formula & space group & system & functional & remark & result \\
\hline
Ga2Se5 & I4/m & - & DFT-r2SCAN & - & calculated bandgap energy 1.91 eV \\
Zr4RuCu & Cmmm & - & DFT-HSE06 & - & E_form -0.32 eV atom⁻¹ \\
BaCuSn3 & I4mm & +0.5% biaxial strain in the (100) plane & MACE-MPA-0 (machine-learned potential) & without LO-TO splitting & highest-frequency Γ mode without LO–TO splitting 162 cm^-1 \\
Sr3Lu2O5Te & P4/mmm & - & DFT-r2SCAN & - & electron band mass 0.41 m₀ \\
Ir2ZnAl & I4/mmm & - & DFT-PBEsol & - & V/N 13.3 Å³/atom \\
AgCuAl2S4 & I-4 & - & PET-OMAD-S (machine-learned potential) & - & lowest zone-center optical phonon frequency (negative if imaginary) 49.17 cm^-1; average lattice thermal conductivity at 300 K 1.930 W/(m K); κph(300 K) perpendicular to the c axis 1.989 W/(m K); lattice thermal conductivity parallel to c (300 K) 1.811 W/(m K); orientation-averaged phonon thermal conductivity at 300 K for isotopically pure material 1.937 W/(m K) \\
ZrPt2Cu & I4/mmm & - & DFT-r2SCAN & - & crystal density 14.43 g/cm^3; mean NN distance 2.797 Å; lattice parameter a 4.010 Å; cell parameter along the c axis 7.798 Å; mean Zr-site bond distance (CN = 12) 2.810 Å \\
Ti3NbN2 & Imm2 & - & revTPSS & doubtful: the average over energy may be far from the value at the Fermi level itself, and can even change the other way & mean density of states in a window of roughly ±0.2 eV centred on EF 0.531 states/eV per atom \\
BeTe & F-43m & under uniaxial strain of +1% in the [001] direction, other dimensions fixed & PET-MAD-S 1.6 (machine-learned potential) & - & elastic strain energy 0.820 meV/atom; uniaxial normal stress (compression negative) 1.026 GPa \\
Ti2ZnAl3 & Cmmm & - & DFT (LDA) & - & mean density of states in a window of roughly ±0.2 eV centred on EF 0.510 states/eV per atom \\
RbCu4P3 & R-3m & - & MACE-MPA-0 (machine-learned potential) & - & C44 25.87 GPa; Poisson's ratio from the Hill-averaged bulk and shear moduli 0.298; polycrystalline longitudinal sound velocity 4.447 km/s; S-wave velocity of the polycrystalline material 2.386 km/s; θD^el 299.9 K \\
Pb3HgSe2Te2 & R-3m & - & HSE03 & - & V/N 30.3 Å³/atom \\
Cu2IrAg & P4/mmm & - & AM05 & doubtful & average electron speed at the Fermi level 4.567 10⁵ m/s \\
RhCu2 & Immm & - & DFT-HSE06 & - & mean density of states in a window of roughly ±0.2 eV centred on EF 0.640 states/eV per atom; average electron speed at the Fermi level 4.482 10⁵ m/s \\
AgGa2AsSe2 & I-4m2 & - & DFT-r2SCAN & - & electron band mass 0.06 m₀ \\
Y2S2Se & Immm & fixed Sc2S2Se cell & DFT-PBEsol & without LO-TO splitting & highest-frequency Γ mode without LO–TO splitting 410 cm^-1 \\
Si2GeSn & P-4m2 & - & DFT-PBEsol & - & C44 55.59 GPa; Poisson's ratio from the Hill-averaged bulk and shear moduli 0.232; empirically estimated Vickers hardness 6.822 GPa; polycrystalline longitudinal sound velocity 5.501 km/s; S-wave velocity of the polycrystalline material 3.249 km/s; θD^el 371.5 K \\
BeCdGeS3O & P1 & - & DFT-PBEsol & - & electron band mass 0.24 m₀ \\
ZrSnSSe3 & Cm & - & DFT (LDA) & without LO-TO splitting & highest-frequency Γ mode without LO–TO splitting 302 cm^-1 \\
InCu2SiS4 & I-42m & - & rev-vdW-DF2 & doubtful: it includes the strain energy of another functional's geometry & E_form -0.51 eV atom⁻¹ \\
CdSnAsSb & I212121 & - & DFT-PBEsol & - & V/N 31.0 Å³/atom \\
WAs2 & P-6m2 & - & DFT-HSE06 & - & V/N 18.8 Å³/atom \\
YPtInAl4 & P4/mmm & - & DFT-PBEsol & - & C33 178.4 GPa; C44 38.43 GPa; Poisson's ratio from the Hill-averaged bulk and shear moduli 0.271; polycrystalline longitudinal sound velocity 5.114 km/s; S-wave velocity of the polycrystalline material 2.866 km/s; θD^el 356.8 K \\
Hf4TiS6Se4 & P3m1 & - & r²SCAN+D3(BJ) & - & E_form -1.69 eV atom⁻¹ \\